DFT results

Crystal & System & Theory & Remark & Result \\
\hline
TiN(111) slab with NH groups filling all the positions that would continue the N sublattice & reaction Ru(tmm)(CO)3 → Ru(tmm)(CO)2* + CO (Ru(tmm)(CO)3 = tricarbonyl(trimethylenemethane)ruthenium), at a gas pressure of 10 Pa, in a 0.93 nm² simulation cell & transition-state theory on optB88-vdW//r2SCAN+rVV10 & not checked against measurements; a product has no bond to the surface, and might desorb & EA (Arrhenius) for volatile product desorption at 250 °C 0.17 eV; base-10 logarithm of the product desorption rate constant in s⁻¹ at 250 °C 12.3 \\
amorphous HfO2 surface with an OH density of 6.7 nm⁻² & reaction Ru(acac)3 → Ru(acac)2* + acac* (Ru(acac)3 = tris(acetylacetonato)ruthenium), 2.39 nm² supercell & optB88-vdW//r2SCAN+rVV10 & not checked against measurements; one patch of a glass that a learned potential made & reaction energy before product desorption, relative to the separated reactants -0.89 eV \\
clean (110) facet of W & reaction HfCl4 → HfCl3* + Cl* at a full inhibitor layer of butylsilane (bound by SiH3(nBu) → SiC4H11* + ½ H2; 4.7 per nm²), 1.48 nm² supercell & r2SCAN+rVV10 & not checked against measurements; from a constrained structure, not a true saddle; other bonds change too; the top may be a constrained point on the way into the layer & ETS − E(separated reactants) 1.02 eV; ΔE‡ shift of the TS level by the inhibitor (inhibited − uninhibited, best site on each) 4.04 eV \\
clean (0001) facet of Ru & reaction Ru(EtCp)2 → C14H17Ru* + H* (by C-H scission; Ru(EtCp)2 = bis(ethylcyclopentadienyl)ruthenium) at a full inhibitor layer of octylphosphonic acid (bound by OctPO3H2 → PC8H18O3* + ½ H2; 5.7 per nm²), 1.57 nm² supercell & rev-vdW-DF2//r2SCAN+rVV10 & not checked against measurements; a structure isn't fully relaxed; a surface atom is drawn up, over an unknown barrier; from a constrained structure, not a true saddle & ETS − E(separated reactants) 12.34 eV; ΔE‡ (from the adsorbed state) 12.80 eV; ΔE‡ shift of the TS level by the inhibitor (inhibited − uninhibited, best site on each) 14.17 eV \\
amorphous SiO2 surface with an OH density of 4.1 nm⁻² & reaction O-[C3H9Si]* + Cu(hfac)2 → O-Cu(hfac)* + [C3H9Si]hfac (Cu(hfac)2 = bis(hexafluoroacetylacetonato)copper) at a full inhibitor layer of (dimethylamino)trimethylsilane (bound by SiMe3(NMe2) + H* → SiC3H9* + C2H7N; 2.8 per nm²), less one molecule per cell,, at a gas pressure of 10 Pa, in a 1.45 nm² simulation cell & transition-state theory on r2SCAN+rVV10 & not checked against measurements; from a constrained structure, not a true saddle; one patch of a glass that a learned potential made; the slab has a lower form; with estimated vibrations & log10 of the prefactor of the reaction from the adsorbed state in s⁻¹ at 250 °C 12.2; log k (base 10, k in s⁻¹) for the surface reaction from the adsorbed state at 250 °C -7.2 \\
bare Cu(111) & reaction Ru(C6H6)(chd) → C12H13Ru* + H* (by C-H scission; Ru(C6H6)(chd) = (benzene)(1,3-cyclohexadiene)ruthenium) at a full inhibitor layer of aniline (bound by aniline → C6H6N* + ½ H2; 5.4 per nm²), less one molecule per cell,, 1.48 nm² cell, gas at 10 Pa & transition-state theory on r2SCAN+rVV10 & not checked against measurements; a higher saddle may lie on the way; a surface atom is drawn up, over an unknown barrier; an unconfirmed saddle; assumes that the H is carried off; with estimated vibrations & log10 of the site-normalised net rate (s⁻¹) at 150 °C, parallel reactions not considered -36.9; log10 of the site-normalised net rate (s⁻¹) at 250 °C, parallel reactions not considered -29.9; log10 of the site-normalised net rate (s⁻¹) at 350 °C, parallel reactions not considered -25.2 \\